Ta4Mo3 (space group C2/m, #12) by r²SCAN => number of 5d electrons per tantalum atom in filled states 3.9, EF-referenced center of mass of the occupied Ta 5d partial DOS -2.03 eV, number of 4d electrons per molybdenum atom in filled states 5.3, EF-referenced center of mass of the occupied Mo 4d partial DOS -2.06 eV
Pd5HgSe (space group P4/mmm, #123) by r²SCAN => closest Pd–Se contact distance 2.53 Å, closest Pd–Hg contact distance 2.86 Å
Li15Ge4 (space group I-43d) by r²SCAN => ħω_p (intraband, unscreened) 1.69 eV, ħω of the lowest plasmon 12.21 eV, solar absorptance αs (opaque) 58 %, luminous transmittance of a 10 nm thick film 32 %, interband ε2 averaged over 800–2500 nm 13
C4H4O4N2 (space group P2_1/c, #14) by r2SCAN+rVV10 => density of states effective mass for electrons 2.7 m_0, NC (300 K) 1.1e+20 per cm³, energy difference between the first and second conduction bands 0.00 eV, mh 6.0 m_0, mdh* 8.9 m_0, VB effective density of states at 300 K 6.6e+20 per cm³
Ba8Pd2PtAu (space group P2/m, #10) by r²SCAN => Drude plasma energy ħΩ_p 1.83 eV, root mean square (RMS) electron velocity on the Fermi surface 3.68 ×10⁵ m/s, resistivity–mean free path product (ρλ) 57.2 ×10⁻¹⁶ Ω m², smallest principal plasma frequency 1.73 eV, max. plasma freq. 1.93 eV, resistivity–mean free path product along the best axis 53.7 ×10⁻¹⁶ Ω m²
CeScCl5 (space group P21/m) by r2SCAN+U shifted to the HSE06 gap => refractive index along the b axis at 589 nm 0.31, refractive index at 589 nm in a direction 36° from the a axis 1.54, 589 nm refractive index for polarization 37° off the c-axis 2.07
LaZn2Al6 (space group P4/mmm, #123) by r²SCAN => Zn quadrupolar coupling magnitude 3.51 MHz, highest Zn NQR frequency 1.05 MHz
La6GeSb2Te3 (space group C2/m, #12) by r2SCAN+rVV10 => mean atoms-in-molecules (AIM) basin volume for La 24.5 Å3, mean atoms-in-molecules (AIM) basin volume for Ge 38.7 Å3, mean atoms-in-molecules (AIM) basin volume for Sb 43.6 Å3, mean atoms-in-molecules (AIM) basin volume for Te 43.9 Å3
Sr2Y2Ge2O (space group I4/mmm) by r²SCAN => O quadrupolar coupling magnitude 0.995 MHz, highest O NQR frequency 0.298 MHz
Li2AgNpCl8 (space group P-1) by r2SCAN+rVV10 => size of the spin moment per silver atom with spin-orbit interaction included 0.37 μ_B, size of the spin moment per neptunium atom with spin-orbit interaction included 2.65 μ_B, net spin moment with SOC 1.88 μB per formula unit
LiMoO2(PO4) (space group Pbcn, #60) by r²SCAN => effective electron mass in the a direction 2.4 m_0, electron effective mass along c 4.6 m_0, electron effective mass along [010] 13 m_0
Sr3CaV4O12 (space group P2/m, #10) by r2SCAN+U => closest V–O contact distance 1.83 Å, closest Ca–O contact distance 2.56 Å, closest Sr–O contact distance 2.60 Å
ordered Mg0.75Cd0.25Br2 (space group R-3m, #166) by r2SCAN+rVV10 shifted to the HSE06 gap => long-wavelength limit of the optical refractive index n∞ 1.87, high-frequency relative permittivity 3.49, n at 589 nm 1.91, zero-frequency electronic birefringence Δn(0) 0.032, 589 nm birefringence 0.035, Abbe's number 34
KBiCuCl5 (space group C2/c) by r2SCAN+rVV10 => hull distance 43 meV/atom, cohesive energy (E_coh) 3.11 eV/atom, calculated density 3.61 g/cm³, energy of formation including the spin-orbit interaction -1.291 eV/atom
RbK2VF6 (space group P2_1/c, #14) by r2SCAN+U => μ_0M_s 0.13 T
Ti2MnCoIr2Al2 (space group P-4m2) by r²SCAN => magnetic moment per atom 0.21 μB per atom
FeNi3Al4 (space group P4/mmm, #123) by r²SCAN => C11 227 GPa, C12 126 GPa, C13 130 GPa, C33 186 GPa, C44 131 GPa, C66 125 GPa
Y6MnSb2 (space group P-62m, #189) by r2SCAN+rVV10 => mean atoms-in-molecules (AIM) basin volume for Y 20.7 Å3, mean atoms-in-molecules (AIM) basin volume for Mn 40.1 Å3, mean atoms-in-molecules (AIM) basin volume for Sb 43.3 Å3
GaAlBi (space group P-1, #2) by r²SCAN => closest Ga–Al contact distance 2.64 Å, closest Ga–Bi contact distance 2.99 Å
Be2(BO3)(OH)·H2O (space group Cc) by r2SCAN+rVV10 => hull distance 0.0 meV/atom, cohesive energy (E_coh) 5.37 eV/atom, calculated density 2.09 g/cm³ [expt.: Be2(BO3)(OH)(H2O) (berborite): density = 2.05 g/cm³]
CsK2Ga9 (space group I-4m2) by r2SCAN + spin-orbit coupling => valence-band spin splitting Δv 23 meV, spin splitting ΔCB 7 meV, linear spin-splitting coefficient of the conduction band 0.21 eV Å
BaMg2Si (space group P4/nmm, #129) by r²SCAN => Drude plasma energy ħΩ_p 2.57 eV, root mean square (RMS) electron velocity on the Fermi surface 5.63 ×10⁵ m/s, resistivity–mean free path product (ρλ) 44.3 ×10⁻¹⁶ Ω m², smallest principal plasma frequency 1.11 eV, max. plasma freq. 3.05 eV, resistivity–mean free path product along the best axis 31.5 ×10⁻¹⁶ Ω m²
CuAl2Cr3Se8 (space group R3m, #160) by r²SCAN => ΔE to next VB (same spin) 0.00 eV
Sr2Pt2Sb (space group Immm) by r2SCAN+rVV10 => formation energy from the elements -1.01 eV/atom